Computed values

orthorhombic Ca2TiO4 (space group Pnma) by r²SCAN => highest phonon frequency ω_max 824 cm⁻¹, zone-center wavenumber νLO of the highest longitudinal mode 824 cm⁻¹, arithmetic mean of the phonon frequencies 354 cm⁻¹, Debye temp. (from avg. phonon frequency) 679 K, largest phonon DOS gap 170 cm⁻¹, zero-point vibrational energy (ZPVE) 65.8 meV/atom
Cu2CdSiS4 (space group Pmn21) by r²SCAN => highest phonon frequency ω_max 537 cm⁻¹, zone-center wavenumber νLO of the highest longitudinal mode 537 cm⁻¹, arithmetic mean of the phonon frequencies 227 cm⁻¹, Debye temp. (from avg. phonon frequency) 435 K, largest phonon DOS gap 101 cm⁻¹, zero-point vibrational energy (ZPVE) 42.2 meV/atom
tetragonal BaSr2GaO4F (space group I4/mcm) by r²SCAN => highest phonon frequency ω_max 678 cm⁻¹, zone-center wavenumber νLO of the highest longitudinal mode 678 cm⁻¹, arithmetic mean of the phonon frequencies 262 cm⁻¹, Debye temp. (from avg. phonon frequency) 502 K, largest phonon DOS gap 143 cm⁻¹, zero-point vibrational energy (ZPVE) 48.7 meV/atom
tetragonal PrSF (space group P4/nmm) by r²SCAN => highest phonon frequency ω_max 409 cm⁻¹, zone-center wavenumber νLO of the highest longitudinal mode 405 cm⁻¹, arithmetic mean of the phonon frequencies 209 cm⁻¹, Debye temp. (from avg. phonon frequency) 401 K, largest phonon DOS gap 0 cm⁻¹, zero-point vibrational energy (ZPVE) 38.9 meV/atom
CsCl-type CsAu (space group Pm-3m) by r²SCAN => highest phonon frequency ω_max 74 cm⁻¹, zone-center wavenumber νLO of the highest longitudinal mode 74 cm⁻¹, arithmetic mean of the phonon frequencies 44 cm⁻¹, Debye temp. (from avg. phonon frequency) 85 K, largest phonon DOS gap 0 cm⁻¹, zero-point vibrational energy (ZPVE) 8.2 meV/atom [experimental value: Debye temperature = 72 K (CsCl type, 4.2 K, from recoil-free fraction relative to metallic Au, at 1 bar, 197Au Mössbauer spectroscopy)]
trigonal CaPdSeO6 (space group P312) by r²SCAN => highest phonon frequency ω_max 712 cm⁻¹, zone-center wavenumber νLO of the highest longitudinal mode 710 cm⁻¹, arithmetic mean of the phonon frequencies 412 cm⁻¹, Debye temp. (from avg. phonon frequency) 790 K, largest phonon DOS gap 76 cm⁻¹, zero-point vibrational energy (ZPVE) 76.6 meV/atom
orthorhombic Ba(XeF2)5(AsF6)2 (space group Fmmm) by r²SCAN => highest phonon frequency ω_max 718 cm⁻¹, zone-center wavenumber νLO of the highest longitudinal mode 718 cm⁻¹
monoclinic UB2O6 (space group C2/c) by r²SCAN+rVV10 => highest phonon frequency ω_max 1574 cm⁻¹, zone-center wavenumber νLO of the highest longitudinal mode 1574 cm⁻¹, arithmetic mean of the phonon frequencies 553 cm⁻¹, Debye temp. (from avg. phonon frequency) 1062 K, largest phonon DOS gap 137 cm⁻¹, zero-point vibrational energy (ZPVE) 102.9 meV/atom
monoclinic GeSiSe3 (space group C2/m) by r²SCAN+rVV10 => highest phonon frequency ω_max 496 cm⁻¹, zone-center wavenumber νLO of the highest longitudinal mode 495 cm⁻¹, arithmetic mean of the phonon frequencies 183 cm⁻¹, Debye temp. (from avg. phonon frequency) 351 K, largest phonon DOS gap 87 cm⁻¹, zero-point vibrational energy (ZPVE) 34.0 meV/atom
AgZnPdF6 (space group C2/c) by r²SCAN => highest phonon frequency ω_max 530 cm⁻¹, zone-center wavenumber νLO of the highest longitudinal mode 523 cm⁻¹, arithmetic mean of the phonon frequencies 234 cm⁻¹, Debye temp. (from avg. phonon frequency) 449 K, largest phonon DOS gap 52 cm⁻¹, zero-point vibrational energy (ZPVE) 43.5 meV/atom
BaB2S3O13 (space group Pnma) by r²SCAN => highest phonon frequency ω_max 1380 cm⁻¹, arithmetic mean of the phonon frequencies 576 cm⁻¹, Debye temp. (from avg. phonon frequency) 1106 K, largest phonon DOS gap 35 cm⁻¹, zero-point vibrational energy (ZPVE) 107.2 meV/atom, constant-volume specific heat capacity at 298 K 0.592 J/g·K
Ti2In5 (space group P4/mbm) by r²SCAN => highest phonon frequency ω_max 245 cm⁻¹, arithmetic mean of the phonon frequencies 133 cm⁻¹, Debye temp. (from avg. phonon frequency) 256 K, largest phonon DOS gap 0 cm⁻¹, zero-point vibrational energy (ZPVE) 24.8 meV/atom, constant-volume specific heat capacity at 298 K 0.251 J/g·K
triclinic Na2Ba2UO2S4 (space group P-1) by r²SCAN => highest phonon frequency ω_max 731 cm⁻¹, zone-center wavenumber νLO of the highest longitudinal mode 724 cm⁻¹, arithmetic mean of the phonon frequencies 197 cm⁻¹, Debye temp. (from avg. phonon frequency) 378 K, largest phonon DOS gap 281 cm⁻¹, zero-point vibrational energy (ZPVE) 36.7 meV/atom
rhombohedral Mn3WO6 (space group R-3) by r²SCAN+U => highest phonon frequency ω_max 807 cm⁻¹, arithmetic mean of the phonon frequencies 322 cm⁻¹, Debye temp. (from avg. phonon frequency) 617 K, largest phonon DOS gap 71 cm⁻¹, zero-point vibrational energy (ZPVE) 59.8 meV/atom, constant-volume specific heat capacity at 298 K 0.448 J/g·K
Ba3TlBr (space group P21/m) by r²SCAN+rVV10 => highest phonon frequency ω_max 106 cm⁻¹, arithmetic mean of the phonon frequencies 65 cm⁻¹, Debye temp. (from avg. phonon frequency) 125 K, largest phonon DOS gap 0 cm⁻¹, zero-point vibrational energy (ZPVE) 12.1 meV/atom, constant-volume specific heat capacity at 298 K 0.177 J/g·K
orthorhombic Ca2SnO4 (space group Pbam) by r²SCAN => highest phonon frequency ω_max 654 cm⁻¹, zone-center wavenumber νLO of the highest longitudinal mode 654 cm⁻¹, arithmetic mean of the phonon frequencies 333 cm⁻¹, Debye temp. (from avg. phonon frequency) 640 K, largest phonon DOS gap 0 cm⁻¹, zero-point vibrational energy (ZPVE) 62.0 meV/atom
orthorhombic Ru7IrO16 (space group Immm) by r²SCAN (remark: may be too low, without LO-TO splitting) => highest phonon frequency ω_max 720 cm⁻¹
B2 HfRu (space group Pm-3m) by r²SCAN => highest phonon frequency ω_max 218 cm⁻¹, arithmetic mean of the phonon frequencies 159 cm⁻¹, Debye temp. (from avg. phonon frequency) 304 K, largest phonon DOS gap 0 cm⁻¹, zero-point vibrational energy (ZPVE) 29.5 meV/atom, constant-volume specific heat capacity at 298 K 0.169 J/g·K
Cs4Pa3O10 (space group I4/mmm) by r²SCAN (remark: may be too low, without LO-TO splitting) => highest phonon frequency ω_max 720 cm⁻¹
orthorhombic Ba3MgSi2 (space group Ibam) by r²SCAN (remark: may be too low, without LO-TO splitting) => highest phonon frequency ω_max 261 cm⁻¹
orthorhombic KNb3O8 (space group Cmcm) by r²SCAN => highest phonon frequency ω_max 1000 cm⁻¹, zone-center wavenumber νLO of the highest longitudinal mode 1000 cm⁻¹, arithmetic mean of the phonon frequencies 360 cm⁻¹, Debye temp. (from avg. phonon frequency) 691 K, largest phonon DOS gap 42 cm⁻¹, zero-point vibrational energy (ZPVE) 67.0 meV/atom
YAl2Ge2 (space group P-3m1) by r²SCAN => highest phonon frequency ω_max 318 cm⁻¹, arithmetic mean of the phonon frequencies 192 cm⁻¹, Debye temp. (from avg. phonon frequency) 368 K, largest phonon DOS gap 45 cm⁻¹, zero-point vibrational energy (ZPVE) 35.6 meV/atom, constant-volume specific heat capacity at 298 K 0.399 J/g·K
monoclinic Li4RhSbO6 (space group C2) by r²SCAN => highest phonon frequency ω_max 687 cm⁻¹, zone-center wavenumber νLO of the highest longitudinal mode 687 cm⁻¹, arithmetic mean of the phonon frequencies 373 cm⁻¹, Debye temp. (from avg. phonon frequency) 715 K, largest phonon DOS gap 0 cm⁻¹, zero-point vibrational energy (ZPVE) 69.3 meV/atom
tetragonal Au2InGaSe4 (space group I-4) by r²SCAN+rVV10 (remark: has imaginary modes; may be too low, without LO-TO splitting) => highest phonon frequency ω_max 245 cm⁻¹